Calculated properties

amorphous In-Ga oxide (In:Ga = 1:5), O vacancy (charge +1; the missing O was bonded to 3 Ga; nearest metals Ga at 1.7 Å, Ga at 1.9 Å, Ga at 2.2 Å, Ga at 3.4 Å and Ga at 3.5 Å) by r²SCAN (remark: not checked against measurements; a learned potential made the glass; this form is never the stable one in HSE06) => standard deviation of the full EPR spectrum due to In, Ga and H hyperfine splittings 65.0 mT, root-mean-square width of the entire electron spin resonance spectrum arising from indium, gallium and hydrogen hyperfine interactions (neglecting the nucleus that broadens it most) 40.1 mT, normalized participation ratio of the spin density (~180-atom cell) 0.042
amorphous In-Ga-Zn oxide (In:Ga:Zn = 1:3:6), O vacancy holding one H (charge 0; as H on metal; the missing O was bonded to 1 Ga and 3 Zn; nearest metals Ga at 1.8 Å, Zn at 1.9 Å, Zn at 2.4 Å, Zn at 2.7 Å and Ga at 2.9 Å) by HSE06 on r2SCAN geometries (remark: not checked against measurements; a learned potential made the glass; it may ionize in a larger cell; this form is never the stable one in HSE06) => standard deviation of the full EPR spectrum due to In, Ga and H hyperfine splittings 70.2 mT, root-mean-square width of the entire electron spin resonance spectrum arising from indium, gallium and hydrogen hyperfine interactions (neglecting the nucleus that broadens it most) 43.5 mT, normalized participation ratio of the spin density (~150-atom cell) 0.054
amorphous oxide with a metal composition of In:Ga:Zn = 3:1:2, O vacancy (charge +1; the missing O was bonded to 2 In and 1 Ga; nearest metals Ga at 1.7 Å, In at 2.1 Å, In at 2.4 Å, Ga at 3.4 Å and Zn at 3.5 Å) by r²SCAN (remark: not checked against measurements; a learned potential made the glass; this form is never the stable one in HSE06) => standard deviation of the full EPR spectrum due to In, Ga and H hyperfine splittings 114.8 mT, root-mean-square width of the entire electron spin resonance spectrum arising from indium, gallium and hydrogen hyperfine interactions (neglecting the nucleus that broadens it most) 72.4 mT, normalized participation ratio of the spin density (~170-atom cell) 0.047
amorphous oxide of In and Ga in the atomic ratio 2:1, O vacancy (charge +1; the missing O was bonded to 3 In and 1 Ga; nearest metals In at 1.9 Å, In at 2.1 Å, Ga at 2.2 Å, In at 2.7 Å and Ga at 3.3 Å) by LAK on r2SCAN geometries (remark: not checked against measurements; a learned potential made the glass; this form is never the stable one in HSE06) => standard deviation of the full EPR spectrum due to In, Ga and H hyperfine splittings 375.2 mT, root-mean-square width of the entire electron spin resonance spectrum arising from indium, gallium and hydrogen hyperfine interactions (neglecting the nucleus that broadens it most) 79.5 mT, normalized participation ratio of the spin density (~180-atom cell) 0.043
amorphous Ga2O3, interstitial H (charge 0; as unbonded H; nearest metals Ga at 2.4 Å, Ga at 2.7 Å, Ga at 2.8 Å, Ga at 2.9 Å and Ga at 3.0 Å) by HSE06 on r2SCAN geometries (remark: not checked against measurements; a learned potential made the glass; this form is never the stable one in HSE06) => standard deviation of the full EPR spectrum due to In, Ga and H hyperfine splittings 24.3 mT, root-mean-square width of the entire electron spin resonance spectrum arising from indium, gallium and hydrogen hyperfine interactions (neglecting the nucleus that broadens it most) 2.5 mT, normalized participation ratio of the spin density (~180-atom cell) 0.013
amorphous oxide with a metal composition of In:Ga:Zn = 3:2:1, O vacancy (charge +1; the missing O was bonded to 3 In; nearest metals In at 2.1 Å, In at 2.2 Å, In at 2.3 Å, Ga at 3.0 Å and Ga at 3.4 Å) by r²SCAN (remark: not checked against measurements; a learned potential made the glass; it may ionize in a larger cell; this form is never the stable one in HSE06) => standard deviation of the full EPR spectrum due to In, Ga and H hyperfine splittings 258.7 mT, root-mean-square width of the entire electron spin resonance spectrum arising from indium, gallium and hydrogen hyperfine interactions (neglecting the nucleus that broadens it most) 42.1 mT, normalized participation ratio of the spin density (~170-atom cell) 0.061
amorphous phase of InGaZnO₄ (3 K/ps quench), O vacancy (charge +1; the missing O was bonded to 1 In, 1 Ga and 2 Zn; nearest metals Ga at 1.6 Å, In at 2.1 Å, Zn at 2.5 Å, Zn at 2.5 Å and Zn at 3.7 Å) by LAK on r2SCAN geometries (remark: not checked against measurements; a learned potential made the glass; this form is never the stable one in HSE06) => standard deviation of the full EPR spectrum due to In, Ga and H hyperfine splittings 99.7 mT, root-mean-square width of the entire electron spin resonance spectrum arising from indium, gallium and hydrogen hyperfine interactions (neglecting the nucleus that broadens it most) 27.3 mT, normalized participation ratio of the spin density (~170-atom cell) 0.035
amorphous oxide with a metal composition of In:Ga:Zn = 1:1:2, O vacancy (charge +1; the missing O was bonded to 2 Ga and 1 Zn; nearest metals Ga at 1.9 Å, Zn at 2.6 Å, Ga at 2.9 Å, Zn at 3.1 Å and Zn at 3.2 Å) by LAK on r2SCAN geometries (remark: not checked against measurements; a learned potential made the glass; this form is never the stable one in HSE06) => standard deviation of the full EPR spectrum due to In, Ga and H hyperfine splittings 83.2 mT, root-mean-square width of the entire electron spin resonance spectrum arising from indium, gallium and hydrogen hyperfine interactions (neglecting the nucleus that broadens it most) 5.3 mT, normalized participation ratio of the spin density (~160-atom cell) 0.033
amorphous oxide with a metal composition of In:Ga:Zn = 1:3:2, O vacancy (charge +1; the missing O was bonded to 1 In, 1 Ga and 1 Zn; nearest metals Ga at 1.7 Å, Zn at 2.0 Å, In at 2.5 Å, Ga at 3.1 Å and In at 3.5 Å) by HSE06 on r2SCAN geometries (remark: not checked against measurements; a learned potential made the glass; this form is never the stable one in HSE06) => standard deviation of the full EPR spectrum due to In, Ga and H hyperfine splittings 61.5 mT, root-mean-square width of the entire electron spin resonance spectrum arising from indium, gallium and hydrogen hyperfine interactions (neglecting the nucleus that broadens it most) 5.0 mT, normalized participation ratio of the spin density (~170-atom cell) 0.038
amorphous Ga-Zn oxide (Ga:Zn = 1:1), O vacancy holding one H (charge 0; as H on metal; the missing O was bonded to 1 Ga and 2 Zn; nearest metals Ga at 1.6 Å, Zn at 1.7 Å, Zn at 2.3 Å, Ga at 3.2 Å and Ga at 3.4 Å) by LAK on r2SCAN geometries (remark: not checked against measurements; a learned potential made the glass; this form is never the stable one in HSE06) => standard deviation of the full EPR spectrum due to In, Ga and H hyperfine splittings 27.9 mT, root-mean-square width of the entire electron spin resonance spectrum arising from indium, gallium and hydrogen hyperfine interactions (neglecting the nucleus that broadens it most) 2.8 mT, normalized participation ratio of the spin density (~160-atom cell) 0.043
amorphous oxide with a metal composition of In:Ga:Zn = 1:1:4, O vacancy (charge +1; the missing O was bonded to 4 Zn; nearest metals Zn at 1.9 Å, Zn at 2.1 Å, Zn at 2.3 Å, Zn at 3.1 Å and In at 3.5 Å) by r²SCAN (remark: not checked against measurements; a learned potential made the glass; this form is never the stable one in HSE06) => standard deviation of the full EPR spectrum due to In, Ga and H hyperfine splittings 7.1 mT, root-mean-square width of the entire electron spin resonance spectrum arising from indium, gallium and hydrogen hyperfine interactions (neglecting the nucleus that broadens it most) 2.8 mT, normalized participation ratio of the spin density (~160-atom cell) 0.067
amorphous oxide of In and Ga in the atomic ratio 1:2, O vacancy (charge +1; the missing O was bonded to 1 In and 2 Ga; nearest metals Ga at 1.8 Å, Ga at 1.9 Å, In at 2.0 Å, Ga at 3.0 Å and Ga at 3.3 Å) by LAK on r2SCAN geometries (remark: not checked against measurements; a learned potential made the glass; this form is never the stable one in HSE06) => standard deviation of the full EPR spectrum due to In, Ga and H hyperfine splittings 109.7 mT, root-mean-square width of the entire electron spin resonance spectrum arising from indium, gallium and hydrogen hyperfine interactions (neglecting the nucleus that broadens it most) 75.5 mT, normalized participation ratio of the spin density (~180-atom cell) 0.045
amorphous In-Zn oxide (In:Zn = 1:3), O vacancy (charge +1; the missing O was bonded to 1 In and 3 Zn; nearest metals Zn at 1.9 Å, Zn at 2.0 Å, Zn at 2.4 Å, In at 2.6 Å and Zn at 3.1 Å) by HSE06 on r2SCAN geometries (remark: not checked against measurements; a learned potential made the glass; it may ionize in a larger cell; this form is never the stable one in HSE06) => standard deviation of the full EPR spectrum due to In, Ga and H hyperfine splittings 23.7 mT, root-mean-square width of the entire electron spin resonance spectrum arising from indium, gallium and hydrogen hyperfine interactions (neglecting the nucleus that broadens it most) 18.3 mT, normalized participation ratio of the spin density (~150-atom cell) 0.101
amorphous oxide with a metal composition of In:Ga:Zn = 1:4:1, O vacancy holding two H (charge +1; as H2; the missing O was bonded to 1 In and 2 Ga; nearest metals Ga at 2.1 Å, In at 2.5 Å, Ga at 2.6 Å, Ga at 2.9 Å and Ga at 3.4 Å) by r²SCAN (remark: not checked against measurements; a learned potential made the glass; this form is never the stable one in HSE06) => standard deviation of the full EPR spectrum due to In, Ga and H hyperfine splittings 64.0 mT, root-mean-square width of the entire electron spin resonance spectrum arising from indium, gallium and hydrogen hyperfine interactions (neglecting the nucleus that broadens it most) 27.6 mT, normalized participation ratio of the spin density (~170-atom cell) 0.043
amorphous oxide of Ga and Zn in the atomic ratio 1:2, O vacancy holding one H (charge 0; as H on metal; the missing O was bonded to 3 Ga; nearest metals Ga at 1.7 Å, Ga at 1.9 Å, Ga at 2.1 Å, Zn at 2.6 Å and Zn at 3.4 Å) by HSE06 on r2SCAN geometries (remark: not checked against measurements; a learned potential made the glass; it may ionize in a larger cell; this form is never the stable one in HSE06) => standard deviation of the full EPR spectrum due to In, Ga and H hyperfine splittings 89.1 mT, root-mean-square width of the entire electron spin resonance spectrum arising from indium, gallium and hydrogen hyperfine interactions (neglecting the nucleus that broadens it most) 8.6 mT, normalized participation ratio of the spin density (~160-atom cell) 0.036
amorphous oxide of In and Zn in the atomic ratio 1:2, O vacancy (charge +1; the missing O was bonded to 2 In and 2 Zn; nearest metals Zn at 2.1 Å, Zn at 2.2 Å, In at 2.3 Å, In at 2.6 Å and Zn at 3.3 Å) by HSE06 on r2SCAN geometries (remark: not checked against measurements; a learned potential made the glass; it may ionize in a larger cell; this form is never the stable one in HSE06) => standard deviation of the full EPR spectrum due to In, Ga and H hyperfine splittings 232.2 mT, root-mean-square width of the entire electron spin resonance spectrum arising from indium, gallium and hydrogen hyperfine interactions (neglecting the nucleus that broadens it most) 135.7 mT, normalized participation ratio of the spin density (~160-atom cell) 0.055
amorphous In-Ga-Zn oxide (In:Ga:Zn = 4:1:1), O vacancy (charge +1; the missing O was bonded to 1 In, 1 Ga and 2 Zn; nearest metals Ga at 1.8 Å, In at 2.3 Å, Zn at 2.3 Å, Zn at 2.5 Å and Zn at 3.4 Å) by LAK on r2SCAN geometries (remark: not checked against measurements; a learned potential made the glass; it may ionize in a larger cell; this form is never the stable one in HSE06) => standard deviation of the full EPR spectrum due to In, Ga and H hyperfine splittings 68.0 mT, root-mean-square width of the entire electron spin resonance spectrum arising from indium, gallium and hydrogen hyperfine interactions (neglecting the nucleus that broadens it most) 24.1 mT, normalized participation ratio of the spin density (~170-atom cell) 0.045
amorphous oxide of Ga and Zn in the atomic ratio 5:1, O vacancy holding one H (charge 0; as H on metal; the missing O was bonded to 3 Ga; nearest metals Ga at 1.8 Å, Ga at 1.9 Å, Ga at 2.3 Å, Ga at 2.9 Å and Ga at 3.3 Å) by HSE06 on r2SCAN geometries (remark: not checked against measurements; a learned potential made the glass; this form is never the stable one in HSE06) => standard deviation of the full EPR spectrum due to In, Ga and H hyperfine splittings 71.9 mT, root-mean-square width of the entire electron spin resonance spectrum arising from indium, gallium and hydrogen hyperfine interactions (neglecting the nucleus that broadens it most) 25.1 mT, normalized participation ratio of the spin density (~170-atom cell) 0.038
amorphous In-Ga oxide (In:Ga = 3:1), O vacancy (charge +1; the missing O was bonded to 3 In and 1 Ga; nearest metals Ga at 1.8 Å, In at 2.3 Å, In at 2.4 Å, In at 3.2 Å and In at 3.7 Å) by HSE06 on r2SCAN geometries (remark: not checked against measurements; a learned potential made the glass; it may ionize in a larger cell; this form is never the stable one in HSE06) => standard deviation of the full EPR spectrum due to In, Ga and H hyperfine splittings 74.5 mT, root-mean-square width of the entire electron spin resonance spectrum arising from indium, gallium and hydrogen hyperfine interactions (neglecting the nucleus that broadens it most) 45.4 mT, normalized participation ratio of the spin density (~180-atom cell) 0.048
amorphous In-Ga-Zn oxide (In:Ga:Zn = 2:1:1), O vacancy (charge +1; the missing O was bonded to 3 In; nearest metals In at 1.8 Å, In at 2.1 Å, In at 2.3 Å, In at 3.1 Å and Ga at 3.3 Å) by HSE06 on r2SCAN geometries (remark: not checked against measurements; a learned potential made the glass; it may ionize in a larger cell; this form is never the stable one in HSE06) => standard deviation of the full EPR spectrum due to In, Ga and H hyperfine splittings 366.8 mT, root-mean-square width of the entire electron spin resonance spectrum arising from indium, gallium and hydrogen hyperfine interactions (neglecting the nucleus that broadens it most) 85.3 mT, normalized participation ratio of the spin density (~170-atom cell) 0.051
amorphous In-Ga-Zn oxide (In:Ga:Zn = 2:1:3), O vacancy (charge +1; the missing O was bonded to 1 In and 2 Zn; nearest metals In at 1.4 Å, Zn at 2.5 Å, Zn at 2.8 Å, In at 3.0 Å and Zn at 3.2 Å) by r²SCAN (remark: not checked against measurements; a learned potential made the glass; this form is never the stable one in HSE06) => standard deviation of the full EPR spectrum due to In, Ga and H hyperfine splittings 407.5 mT, root-mean-square width of the entire electron spin resonance spectrum arising from indium, gallium and hydrogen hyperfine interactions (neglecting the nucleus that broadens it most) 7.5 mT, normalized participation ratio of the spin density (~160-atom cell) 0.039
amorphous oxide of Ga and Zn in the atomic ratio 2:1, O vacancy (charge +1; the missing O was bonded to 2 Ga and 1 Zn; nearest metals Ga at 1.4 Å, Ga at 1.8 Å, Zn at 2.6 Å, Ga at 3.5 Å and Zn at 3.6 Å) by r²SCAN (remark: not checked against measurements; a learned potential made the glass; this form is never the stable one in HSE06) => standard deviation of the full EPR spectrum due to In, Ga and H hyperfine splittings 52.6 mT, root-mean-square width of the entire electron spin resonance spectrum arising from indium, gallium and hydrogen hyperfine interactions (neglecting the nucleus that broadens it most) 36.0 mT, normalized participation ratio of the spin density (~170-atom cell) 0.049
amorphous oxide with a metal composition of In:Ga:Zn = 2:1:2, O vacancy (charge +1; the missing O was bonded to 2 In and 2 Zn; nearest metals In at 2.3 Å, In at 2.3 Å, Zn at 2.7 Å, Zn at 3.1 Å and In at 3.7 Å) by LAK on r2SCAN geometries (remark: not checked against measurements; a learned potential made the glass; it may ionize in a larger cell; this form is never the stable one in HSE06) => standard deviation of the full EPR spectrum due to In, Ga and H hyperfine splittings 409.9 mT, root-mean-square width of the entire electron spin resonance spectrum arising from indium, gallium and hydrogen hyperfine interactions (neglecting the nucleus that broadens it most) 44.5 mT, normalized participation ratio of the spin density (~160-atom cell) 0.058
amorphous oxide with a metal composition of In:Ga:Zn = 3:1:1, interstitial H (charge 0; as H on metal; nearest metals Zn at 1.7 Å, Zn at 2.0 Å, In at 2.9 Å, In at 3.0 Å and In at 3.2 Å) by r²SCAN (remark: not checked against measurements; a learned potential made the glass; the structure isn't a minimum in HSE06; this form is never the stable one in HSE06) => standard deviation of the full EPR spectrum due to In, Ga and H hyperfine splittings 19.4 mT, root-mean-square width of the entire electron spin resonance spectrum arising from indium, gallium and hydrogen hyperfine interactions (neglecting the nucleus that broadens it most) 10.0 mT, normalized participation ratio of the spin density (~170-atom cell) 0.036